Relaxed structures from a DFT study of Si on Al's site in YAl3N4 (Cm)

They can include metastable forms and reference structures, such as a clean host or a free molecule. Learned potentials proposed many of the starting structures, and made any amorphous part.

A periodic cell (Al26N36SiY9, charge -1), relaxed in r2SCAN with forces of up to 0.10 eV/Å left:
72
Lattice="0 -9.8123 0 9.1326 0 5.0285 -8.6343 -4.9061 5.0669" pbc="T T T"
N 0.166 -8.085 1.217
N 0.17 -1.728 1.223
N 0.151 -4.907 1.292
Al 1.856 -8.147 1.985
Al 1.859 -1.667 1.986
Al 1.851 -4.906 2.053
Al -1.345 -8.118 2.293
Al -1.345 -1.693 2.294
Al -1.323 -4.907 2.42
N -1.166 -9.81 3.081
N 4.638 -8.201 3.447
N -1.215 -6.556 3.407
N -1.214 -3.256 3.406
N 4.641 -1.613 3.446
N 4.683 -4.907 3.466
N 1.23 -11.369 3.832
N 1.224 -8.257 3.83
N 1.251 -4.904 3.939
N -4.511 -9.811 4.015
N 7.187 -9.812 3.973
N 7.055 -6.603 4.037
N -4.554 -6.518 3.986
N -4.554 -3.292 3.986
N 7.057 -3.208 4.039
Si 0.256 -9.815 4.201
Al 0.374 -6.578 4.441
Al 0.375 -3.233 4.442
Al -5.408 -11.457 4.549
Al -5.408 -8.168 4.549
Al 6.249 -8.209 4.501
Al -5.475 -4.906 4.476
Al 6.272 -4.906 4.511
Al 6.25 -1.604 4.5
Y 3.119 -11.419 5.046
Y -2.461 -9.816 4.992
Y 3.113 -8.209 5.046
Y 3.177 -4.907 5.041
Y -2.648 -13.071 5.085
Y -2.648 -6.556 5.087
N -2.554 -11.402 6.416
N 3.343 -9.814 6.424
N -2.553 -8.227 6.417
N 3.366 -6.556 6.363
N -2.564 -4.906 6.429
N 3.367 -3.259 6.364
N 0.114 -13.046 6.545
N -5.766 -8.188 6.548
N 5.984 -8.177 6.502
N 0.114 -6.58 6.545
N -5.832 -4.906 6.468
N 6.016 -4.906 6.527
N 5.983 -1.634 6.501
N -5.767 -11.438 6.551
Al 5.066 -6.542 7.133
Al 5.066 -3.269 7.133
Al 5.064 -9.811 7.157
Al -0.856 -4.906 7.177
Al -0.895 -11.383 7.274
Al -0.895 -8.243 7.277
Al -4.03 -11.435 7.542
Al -4.03 -8.191 7.541
Al 1.931 -6.553 7.527
Al -4.087 -4.907 7.506
Al 1.93 -3.262 7.527
N 0.119 -9.813 7.581
Al 1.971 -9.813 7.694
N 2.039 -4.908 8.474
N 2.183 -11.512 8.555
N 2.183 -8.115 8.556
Y 0.476 -11.377 9.919
Y 0.477 -8.244 9.923
Y 0.517 -4.907 10.081
